Q: What does PW91 give for Bi1 K1 Mg1 (space group P4/nmm)?
A: The ΔH_f is -0.55 eV per atom.

Q: What does r2SCAN give for C5 Sb6 Se5 (space group Cm) (remark: doubtful: it includes the strain energy of another functional's geometry)?
A: The ΔH_f is 0.66 eV per atom.